Task: estimate the HSE06 on r2SCAN geometries result for a Ga atom (bonded to 4 O at 1.80 to 1.92 Å) in gallium zinc oxide (amorphous, 1 Ga per 5 Zn) (sample 3, generated by quenching, no defect introduced) (remark: such values missed their lab check; a learned potential made the glass).
Answer: quadrupole coupling C_Q of ⁷¹Ga 13.1 MHz

Q: What does DFT-r2SCAN give for a Ga atom (bonded to 5 O; 2.89 Å from the defect) at interstitial H (charge +1; as a hydroxyl; nearest metals Ga at 2.5 Å, Ga at 2.6 Å, Ga at 2.8 Å, Ga at 2.9 Å and In at 3.1 Å) in indium gallium oxide (amorphous, 1 In per 2 Ga) (remark: such values missed their lab check; a learned potential made the glass; includes a lasting rearrangement of the glass)?
A: The quadrupole coupling C_Q of ⁷¹Ga is 11.2 MHz and the field-gradient asymmetry η is 0.81.

Task: estimate the HSE06 on r2SCAN geometries result for a Ga atom (bonded to 5 O at 1.88 to 2.06 Å) in amorphous In-Ga oxide (In:Ga = 2:1) (defect-free, quenched sample 4) (remark: such values missed their lab check; a learned potential made the glass).
Answer: quadrupole coupling C_Q of ⁷¹Ga -24.6 MHz

Q: What does DFT-r2SCAN give for a Ga atom (bonded to 4 O; 3.65 Å from the defect) at an O vacancy (charge 0; the missing O was bonded to 2 Ga and 1 Zn; nearest metals Ga at 1.4 Å, Ga at 1.6 Å, Zn at 2.4 Å, Ga at 3.1 Å and Ga at 3.3 Å) in amorphous Ga-Zn oxide (Ga:Zn = 2:1) (remark: such values missed their lab check; a learned potential made the glass)?
A: The quadrupole coupling C_Q of ⁷¹Ga is 13.7 MHz and the field-gradient asymmetry η is 0.75.

Task: estimate the HSE06 on r2SCAN geometries result for a Ga atom (bonded to 5 O at 1.87 to 2.01 Å) in amorphous indium gallium zinc oxide with an atomic ratio of In:Ga:Zn = 1:2:1 (sample 7, generated by quenching, no defect introduced) (remark: such values missed their lab check; a learned potential made the glass).
Answer: quadrupole coupling C_Q of ⁷¹Ga -24.7 MHz

Q: What does HSE06 on r2SCAN geometries give for a Ga atom (bonded to 4 O; 4.00 Å from the defect) at an O vacancy (charge 0; the missing O was bonded to 3 Ga; nearest metals Ga at 1.5 Å, Ga at 1.6 Å, Ga at 2.1 Å, Ga at 3.2 Å and Ga at 3.4 Å) in Ga<sub>2</sub>O<sub>3</sub> with an amorphous structure (remark: such values missed their lab check; a learned potential made the glass)?
A: The quadrupole coupling C_Q of ⁷¹Ga is -19.4 MHz.

Q: What does HSE06 on r2SCAN geometries give for a Ga atom (bonded to 5 O; 3.86 Å from the defect) at interstitial H (charge -1; as a hydroxyl; nearest metals In at 2.6 Å, In at 2.6 Å, Zn at 2.8 Å, In at 2.9 Å and Zn at 3.1 Å) in amorphous indium gallium zinc oxide with an atomic ratio of In:Ga:Zn = 2:1:2 (remark: such values missed their lab check; a learned potential made the glass; it may ionize in a larger cell; metals trap two of the electrons, and in HSE06 such forms are almost never as stable as charge +1)?
A: The quadrupole coupling C_Q of ⁷¹Ga is 13.4 MHz.

Q: What does HSE06 on r2SCAN geometries give for a Ga atom (bonded to 5 O; 3.50 Å from the defect) at interstitial H (charge -1; as H on metal; nearest metals Ga at 1.6 Å, In at 1.9 Å, Ga at 2.9 Å, In at 3.3 Å and Ga at 3.4 Å) in amorphous indium gallium zinc oxide with an atomic ratio of In:Ga:Zn = 2:3:1 (remark: such values missed their lab check; a learned potential made the glass; usually not the lowest form at this charge; includes a lasting rearrangement of the glass)?
A: The quadrupole coupling C_Q of ⁷¹Ga is -31.6 MHz.

Task: estimate the DFT-r2SCAN result for a Ga atom (bonded to 6 O; 3.10 Å from the defect) at interstitial H (charge -1; as H on metal; nearest metals Ga at 1.6 Å, Ga at 1.8 Å, Zn at 2.8 Å, Ga at 3.1 Å and In at 3.2 Å) in amorphous indium gallium zinc oxide with an atomic ratio of In:Ga:Zn = 1:4:1 (remark: such values missed their lab check; a learned potential made the glass; usually not the lowest form at this charge).
Answer: quadrupole coupling C_Q of ⁷¹Ga 13.0 MHz and field-gradient asymmetry η 0.76

Task: estimate the LAK on r2SCAN geometries result for a Ga atom (with a share of the trapped electrons; neighbours O at 1.92, 1.94 and 2.05 Å; nearest metal In at 2.87 Å; 2.45 Å from the defect) at interstitial H (charge -1; as a hydroxyl; nearest metals Ga at 2.4 Å, Ga at 2.5 Å, In at 2.6 Å, In at 2.7 Å and Zn at 3.2 Å) in amorphous indium gallium zinc oxide with an atomic ratio of In:Ga:Zn = 3:1:2 (remark: such values missed their lab check; a learned potential made the glass; it may ionize in a larger cell; metals trap two of the electrons, and in HSE06 such forms are almost never as stable as charge +1).
Answer: quadrupole coupling C_Q of ⁷¹Ga 14.9 MHz and field-gradient asymmetry η 0.17

Q: What does HSE06 on r2SCAN geometries give for a Ga atom (bonded to 4 O at 1.84 to 1.86 Å) in gallium zinc oxide (amorphous, 5 Ga per 1 Zn) (sample 6, generated by quenching, no defect introduced) (remark: such values missed their lab check; a learned potential made the glass)?
A: The quadrupole coupling C_Q of ⁷¹Ga is 17.1 MHz.

Q: What does DFT-r2SCAN give for a Ga atom (bonded to 4 O at 1.82 to 1.88 Å) in amorphous indium gallium zinc oxide with an atomic ratio of In:Ga:Zn = 3:1:1 (sample 6, generated by quenching, no defect introduced) (remark: such values missed their lab check; a learned potential made the glass)?
A: The quadrupole coupling C_Q of ⁷¹Ga is -10.8 MHz and the field-gradient asymmetry η is 0.78.

Task: estimate the DFT-r2SCAN result for a Ga atom (bonded to 4 O; 2.67 Å from the defect) at interstitial H (charge -1; as a hydroxyl; nearest metals Zn at 2.6 Å, Zn at 2.6 Å, Zn at 2.6 Å, Ga at 2.7 Å and Zn at 2.7 Å) in amorphous In-Ga-Zn oxide (In:Ga:Zn = 1:3:6) (remark: such values missed their lab check; a learned potential made the glass; metals trap two of the electrons, and in HSE06 such forms are almost never as stable as charge +1; includes a lasting rearrangement of the glass).
Answer: quadrupole coupling C_Q of ⁷¹Ga -17.2 MHz and field-gradient asymmetry η 0.56

Task: estimate the HSE06 on r2SCAN geometries result for a Ga atom (bonded to 4 O; to 5 O without the defect; 3.89 Å from the defect) at an O vacancy holding two H (charge 0; as two H on metals; the missing O was bonded to 3 Ga; nearest metals Ga at 2.0 Å, Ga at 2.1 Å, Ga at 2.5 Å, Ga at 3.4 Å and In at 3.5 Å) in indium gallium oxide (amorphous, 1 In per 5 Ga) (remark: such values missed their lab check; a learned potential made the glass).
Answer: quadrupole coupling C_Q of ⁷¹Ga 28.5 MHz

Task: estimate the DFT-r2SCAN result for a Ga atom (bonded to 4 O at 1.80 to 1.85 Å) in indium gallium oxide (amorphous, 1 In per 1 Ga) (sample 6, generated by quenching, no defect introduced) (remark: such values missed their lab check; a learned potential made the glass; the sign means little, as η is near 1).
Answer: quadrupole coupling C_Q of ⁷¹Ga 10.2 MHz and field-gradient asymmetry η 0.93

Task: estimate the HSE06 on r2SCAN geometries result for a Ga atom (neighbours O at 1.84, 1.86 and 1.89 Å; H at 1.52 Å; nearest metal In at 3.05 Å; 1.52 Å from the defect) at an O vacancy with one H 2.2 Å away (charge -1; as H on metal; the missing O was bonded to 2 In and 2 Ga; the metals nearest to the vacant site are In at 1.5 Å, Zn at 1.7 Å, In at 2.3 Å, Ga at 2.8 Å and Ga at 3.7 Å) in amorphous indium gallium zinc oxide with an atomic ratio of In:Ga:Zn = 4:2:3 (remark: such values missed their lab check; a learned potential made the glass; metals trap two of the electrons, and in HSE06 such forms are almost never as stable as charge +1).
Answer: quadrupole coupling C_Q of ⁷¹Ga -26.3 MHz and field-gradient asymmetry η 0.38

Task: estimate the DFT-r2SCAN result for a Ga atom (bonded to 4 O; 3.40 Å from the defect) at an O vacancy with one H 3.9 Å away (charge -1; as H on metal; the missing O was bonded to 2 Ga and 1 Zn; the metals nearest to the vacant site are Zn at 1.2 Å, Ga at 1.8 Å, Ga at 2.2 Å, Zn at 3.1 Å and Zn at 3.6 Å) in amorphous indium gallium zinc oxide with an atomic ratio of In:Ga:Zn = 1:3:2 (remark: such values missed their lab check; a learned potential made the glass; metals trap two of the electrons, and in HSE06 such forms are almost never as stable as charge +1; includes a lasting rearrangement of the glass).
Answer: quadrupole coupling C_Q of ⁷¹Ga 11.8 MHz and field-gradient asymmetry η 0.55

Task: estimate the DFT-r2SCAN result for a Ga atom (bonded to 4 O; 3.24 Å from the defect) at interstitial H (charge +1; as a hydroxyl; nearest metals In at 2.7 Å, In at 2.8 Å, Zn at 2.8 Å, Zn at 2.8 Å and Ga at 3.1 Å) in amorphous indium gallium zinc oxide with an atomic ratio of In:Ga:Zn = 2:1:3 (remark: such values missed their lab check; a learned potential made the glass; includes a lasting rearrangement of the glass).
Answer: quadrupole coupling C_Q of ⁷¹Ga -16.2 MHz and field-gradient asymmetry η 0.40

Task: estimate the LAK on r2SCAN geometries result for a Ga atom (bonded to 5 O; to 4 O without the defect; 3.85 Å from the defect) at an O vacancy with one H 3.0 Å away (charge -1; as H on metal; the missing O was bonded to 1 In, 1 Ga and 1 Zn; the metals nearest to the vacant site are Zn at 1.6 Å, In at 2.0 Å, Ga at 2.5 Å, Zn at 3.1 Å and Zn at 3.5 Å) in a-InGaZnO<sub>4</sub> cooled at a rate of 270 × 10¹² K/s (remark: such values missed their lab check; a learned potential made the glass; it may ionize in a larger cell; metals trap two of the electrons, and in HSE06 such forms are almost never as stable as charge +1; includes a lasting rearrangement of the glass; the sign means little, as η is near 1).
Answer: quadrupole coupling C_Q of ⁷¹Ga -16.7 MHz

Task: estimate the LAK on r2SCAN geometries result for a Ga atom (bonded to 6 O; 3.49 Å from the defect) at an O vacancy (charge 0; the missing O was bonded to 4 In; nearest metals In at 1.7 Å, In at 2.3 Å, In at 2.6 Å, In at 2.7 Å and Ga at 2.9 Å) in indium gallium oxide (amorphous, 3 In per 1 Ga) (remark: such values missed their lab check; a learned potential made the glass; it may ionize in a larger cell).
Answer: quadrupole coupling C_Q of ⁷¹Ga 20.7 MHz

Task: estimate the LAK on r2SCAN geometries result for a Ga atom (bonded to 4 O; 3.91 Å from the defect) at interstitial H (charge -1; as H on metal; nearest metals Zn at 1.6 Å, Ga at 1.8 Å, Zn at 2.4 Å, Ga at 3.0 Å and Zn at 3.1 Å) in gallium zinc oxide (amorphous, 1 Ga per 1 Zn) (remark: such values missed their lab check; a learned potential made the glass; usually not the lowest form at this charge).
Answer: quadrupole coupling C_Q of ⁷¹Ga -7.6 MHz

Task: estimate the HSE06 on r2SCAN geometries result for a Ga atom (bonded to 5 O at 1.89 to 2.02 Å) in amorphous indium gallium zinc oxide with an atomic ratio of In:Ga:Zn = 2:1:1 (sample 8, generated by quenching, no defect introduced) (remark: such values missed their lab check; a learned potential made the glass).
Answer: quadrupole coupling C_Q of ⁷¹Ga 17.0 MHz

Q: What does LAK on r2SCAN geometries give for a Ga atom (bonded to 4 O; 3.76 Å from the defect) at an O vacancy with one H 2.0 Å away (charge -1; as H on metal; the missing O was bonded to 3 In and 1 Ga; the metals nearest to the vacant site are Ga at 1.8 Å, In at 1.8 Å, In at 2.2 Å, In at 2.4 Å and Ga at 3.8 Å) in amorphous indium gallium zinc oxide with an atomic ratio of In:Ga:Zn = 3:2:1 (remark: such values missed their lab check; a learned potential made the glass; it may ionize in a larger cell; metals trap two of the electrons, and in HSE06 such forms are almost never as stable as charge +1)?
A: The quadrupole coupling C_Q of ⁷¹Ga is -22.4 MHz.

Q: What does LAK on r2SCAN geometries give for a Ga atom (bonded to 5 O; 3.28 Å from the defect) at an O vacancy holding two H (charge +2; as one H on metal and a hydroxyl; the missing O was bonded to 3 In and 1 Zn; nearest metals In at 2.1 Å, In at 2.3 Å, Zn at 2.3 Å, In at 2.6 Å and Ga at 3.3 Å) in amorphous indium gallium zinc oxide with an atomic ratio of In:Ga:Zn = 4:1:1 (remark: such values missed their lab check; a learned potential made the glass; the sign means little, as η is near 1)?
A: The quadrupole coupling C_Q of ⁷¹Ga is -16.4 MHz.